Computed values

crystal & symmetry & system & functional & remark & result \\
\hline
FeGa$_{4}$Al & I4/mcm & point defect $\mathrm{Ge_{Al}}$, on 1 of 4 sublattice sites & HSE06 & - & average DOS within approximately ±0.4 eV of the Fermi level 0.311 states/eV per atom; spin polarization ratio near the Fermi energy -18.64 %; net spin magnetisation per cell 7.958 μB; highest spin moment of any atom 2.602 μB \\
Co3NiMn4 & Im-3m & - & r²SCAN & doubtful & energy of mixing ΔE$_{mix}$ (reference states: NiMn and CoMn, both in space group Pm$\bar{3}$m) -17.01 meV atom⁻¹ \\